| Compound | Space group | Case | Theory | Remark | Result |
|---|---|---|---|---|---|
| AuCu3 | No. 194 | - | DFT-LDA | - | N(E) within ~0.4 eV of E_F 0.294 states/eV per atom |
| S2SnTe2W | No. 1 | selenium-on-sulfur substitution (site 1 of 4), 1/8 substitution | vdW-DF2 | - | N(E) within ~0.4 eV of E_F 0.377 states/eV per atom |
| Al2CdGa2LiTi2 | No. 42 | - | r²SCAN-L | - | N(E) within ~0.4 eV of E_F 0.382 states/eV per atom |
| N2PSbTi4 | No. 187 | - | HISS | - | N(E) within ~0.4 eV of E_F 0.385 states/eV per atom |
| Ca2Ru2O7 | Fd-3m | Lu substituting for Ca, 1 in 8 | r2SCAN meta-GGA | - | N(E) within ~0.4 eV of E_F 0.584 states/eV per atom |
| EuKS4Si | No. 11 | neutral vacant sulfur site (site 1 of 3), simulation box of 28 atoms | optPBE-vdW | - | N(E) within ~0.4 eV of E_F 1.141 states/eV per atom; near-E_F spin polarization 96.07 %; total spin magnetic moment of the cell 26 Bohr magnetons; largest atomic spin magnetic moment 6.409 Bohr magnetons |
| O4VZn2 | No. 74 | copper-on-zinc substitution (6-fold site), 1/8 substitution | DFT (PBEsol) | doubtful: the moment doesn't fit the electron count, so bands are partly filled on this k-mesh | N(E) within ~0.4 eV of E_F 0.390 states/eV per atom; near-E_F spin polarization 64.81 %; total spin magnetic moment of the cell 2.852 Bohr magnetons; largest atomic spin magnetic moment 0.673 Bohr magnetons |
| Fe10Si | No. 12 | - | r2SCAN meta-GGA | - | N(E) within ~0.4 eV of E_F 0.560 states/eV per atom; near-E_F spin polarization -35.85 %; largest atomic spin magnetic moment 2.715 Bohr magnetons |
| AlCuMg3PtY3 | No. 143 | neutral native yttrium interstitial, simulation box of 27 atoms | r²SCAN+rVV10 | - | N(E) within ~0.4 eV of E_F 0.563 states/eV per atom |
| B20 AlPt | - | - | r²SCAN+rVV10 | - | N(E) within ~0.4 eV of E_F 0.217 states/eV per atom |
| Ga6Y | No. 125 | neutral native gallium interstitial, simulation box of 28 atoms | r2SCAN meta-GGA | - | N(E) within ~0.4 eV of E_F 0.226 states/eV per atom |
| Mg5Ta3N8 | R-3m | neutral Mg vacancy (site 1 of 3), 32-atom cell | r²SCAN+D3(BJ)-ATM | - | N(E) within ~0.4 eV of E_F 0.017 states/eV per atom |
| Sc6Se8Zr | No. 139 | neutral vacant selenium site (6-fold site), simulation box of 30 atoms | optPBE-vdW | - | N(E) within ~0.4 eV of E_F 0.627 states/eV per atom |
| Al2Co4NbTi | No. 115 | zirconium-on-niobium substitution, 1/4 substitution | vdW-DF-cx | - | N(E) within ~0.4 eV of E_F 0.822 states/eV per atom |
| AlSn3Zr5 | No. 193 | - | HSE06 hybrid DFT | - | N(E) within ~0.4 eV of E_F 0.518 states/eV per atom |
| 3C-Ag | - | substitutional aluminum, 1/27 substitution | DFT (PBEsol) | doubtful | N(E) within ~0.4 eV of E_F 0.314 states/eV per atom |
| CoIrLaSi2 | No. 119 | manganese-on-cobalt substitution, 1/5 substitution | DFT (PBEsol) | - | N(E) within ~0.4 eV of E_F 0.566 states/eV per atom |
| Au18Pd13Pt2 | No. 5 | two solute atoms far from each other | DFT (PBEsol) | - | N(E) within ~0.4 eV of E_F 0.795 states/eV per atom; binding energy E_b of the defect pair (negative for attraction) 0.050 eV |
| Ga6NTi10 | No. 162 | - | r²SCAN+D3(BJ)-ATM | - | N(E) within ~0.4 eV of E_F 0.833 states/eV per atom |
| Al5Co2Ni2Pt | No. 99 | neutral platinum-on-aluminum antisite defect (next to 5 Al, 4 Ni and 4 Pt), simulation box of 40 atoms | HISS | - | N(E) within ~0.4 eV of E_F 0.255 states/eV per atom |
| Br3ClO2Os2 | No. 5 | - | r²SCAN+D3(BJ) | doubtful | N(E) within ~0.4 eV of E_F 0.258 states/eV per atom |
| HfMn4Nb5Ru2 | No. 107 | two solute atoms far from each other | HSEsol | - | N(E) within ~0.4 eV of E_F 0.279 states/eV per atom |
| NiBiTe | P3m1 | In substituting for Bi, 1 in 9 | r²SCAN+SOC | - | N(E) within ~0.4 eV of E_F 0.450 states/eV per atom |
| AuGaOY4 | No. 11 | - | optB88-vdW | - | N(E) within ~0.4 eV of E_F 0.444 states/eV per atom |
| CuSc4Zr | No. 123 | - | r2SCAN meta-GGA | - | N(E) within ~0.4 eV of E_F 1.227 states/eV per atom |
| Cu4IrNb | No. 216 | - | DFT-LDA | - | N(E) within ~0.4 eV of E_F 0.356 states/eV per atom |
| S2Se6TaW3 | No. 6 | - | GFN1-xTB (tight binding) | - | N(E) within ~0.4 eV of E_F 0.343 states/eV per atom |
| γ-H2V | No. 225 | tungsten-on-vanadium substitution, 1/16 substitution | DFT (PBEsol) | - | N(E) within ~0.4 eV of E_F 0.497 states/eV per atom |
| Mo2Ta2W3 | No. 12 | hafnium-on-tantalum substitution, 1/8 substitution | DFT-LDA | - | N(E) within ~0.4 eV of E_F 0.595 states/eV per atom |
| CoFeNiPd | No. 99 | neutral vacant nickel site, simulation box of 32 atoms | r2SCAN meta-GGA | - | N(E) within ~0.4 eV of E_F 0.771 states/eV per atom; near-E_F spin polarization -62.93 %; total spin magnetic moment of the cell 46.91 Bohr magnetons; largest atomic spin magnetic moment 3.034 Bohr magnetons |
| Nb3GaN | Cmcm | - | r²SCAN+SOC | - | N(E) within ~0.4 eV of E_F 0.443 states/eV per atom |
| Ag2SbSc | No. 123 | - | HSE06 hybrid DFT | - | N(E) within ~0.4 eV of E_F 0.213 states/eV per atom |